Simulation summary

GGA-PBEsol gives the Vac_{Hf}^0 defect in C3 Hf1 Nb1 V1 (P3m1) (24-atom host supercell) a DOS near EF (about ±0.4 eV) of 0.363 states/eV per atom. HISS predicts that Sc5CNCl7 (P1) (close pair) has a DOS near EF (about ±0.4 eV) of 0.115 states/eV per atom. optB86b-vdW predicts that the Si_{Au}^0 defect (5-fold site) in Al4 Au2 Si1 Y1 (P4/nmm) (32-atom host supercell) has a DOS near EF (about ±0.4 eV) of 0.311 states/eV per atom. r²SCAN predicts that Al1 Cu3 (Immm) has a DOS near EF (about ±0.4 eV) of 0.258 states/eV per atom. GGA-PBEsol predicts that InAu3Sb (Pmmn) has a DOS near EF (about ±0.4 eV) of 0.375 states/eV per atom. GGA-PBEsol predicts that the As_{Sn} defect in Au2 Sn1 U1 (R-3m) (1 out of 8) has a DOS near EF (about ±0.4 eV) of 1.745 states/eV per atom, a net spin magnetization integrated over the cell of 0.000 Bohr magnetons and a max. atomic spin moment ms of 2.027 Bohr magnetons. r²SCAN+SOC predicts that the Pd_{Ag} defect in Ag2 Al7 Ca3 (R-3m) (1 out of 8) has a DOS near EF (about ±0.4 eV) of 0.370 states/eV per atom. r²SCAN predicts that a neutral Ta-on-W antisite (site 2 of 2) in Ti2TaW3N6 (Pmm2) (24-atom cell) has a DOS near EF (about ±0.4 eV) of 0.118 states/eV per atom. HSE gives the Zr_{Ir}^0 defect (4-fold site) in Ir3 Pt1 Si4 Zr2 (P-4m2) (40-atom host supercell) a DOS near EF (about ±0.4 eV) of 0.258 states/eV per atom. r²SCAN+SOC predicts that a neutral Pd vacancy (6-fold site) in Sr3Pd8Au (C2/m) (36-atom cell) has a DOS near EF (about ±0.4 eV) of 0.554 states/eV per atom. r²SCAN gives a neutral Ni-on-Ge antisite in Mn2Ni5Ge (Pbam) (32-atom cell) a DOS near EF (about ±0.4 eV) of 0.485 states/eV per atom, an electron spin polarization in an energy window around EF of -21.85 %, a net spin magnetization integrated over the cell of 41.69 Bohr magnetons and a max. atomic spin moment ms of 3.693 Bohr magnetons. GGA-PBEsol predicts that the Hf_{In}^0 defect in Hf1 In1 Pd2 (P4/mmm) (32-atom host supercell) has a DOS near EF (about ±0.4 eV) of 0.510 states/eV per atom. optPBE-vdW predicts that the Ga_{B} defect in B2 Be1 Mg2 Rh5 (P4/mbm) (1 out of 8) has a DOS near EF (about ±0.4 eV) of 0.376 states/eV per atom. vdW-DF-cx gives the O_{N} defect (site 1 of 2) in As1 In4 N2 P1 (P1) (1 out of 8) a DOS near EF (about ±0.4 eV) of 0.124 states/eV per atom. BEEF-vdW gives a neutral C interstitial in W3Mo5 (Im-3m) (32-atom cell) a DOS near EF (about ±0.4 eV) of 0.623 states/eV per atom. LDA gives the C_{i}^0 defect in Al1 Hf1 Pd14 (P4/mmm) (32-atom host supercell) a DOS near EF (about ±0.4 eV) of 0.851 states/eV per atom.